HSE06 ΔSCF on r²SCAN+rVV10 geometries run on fluorinated (001) surface of monoclinic HfO2 with a bridging F coverage of 7.6 nm⁻², surface Hf atom (bonded to 4 O and 2 F, and to F of the adsorbate; 1.1 Å below the adsorbate-free surface's top heavy atom) beside intact adsorbed hexafluoroacetylacetone (enol), adsorbed at a surface density of 0.95 × 10¹⁴ per cm² (remark: its lab check passed, but had no case like this; one of several forms of this termination; the surface is metastable, as it has a lower form; its calibration, in a metal, may not carry over; at best metastable, as a reacted form is lower; less sure for a transition metal in a compound) finished: Hf 4f7/2 core ionization energy (relative to the vacuum level of the surface with no adsorbate, calibrated using one experimental peak) = 23.42 eV
PBEsol run on α-cristobalite SiO2(101) surface with 4.9 single silanol groups per nm², band of the Si-O stretch of O bonded to Hf and Si (mixed with the Hf-O stretch of O bonded to Hf and Si; one mode per cell) at the reacting site before the step O-Hf(OMe)3* → O-HfH(OMe)2* + H2C=O (earlier: Hf(OMe)4 monomer binds at O-H and loses OMe as MeOH), 1.6 nm² surface cell finished: mean bond distance of the stretching bonds = 1.614 Å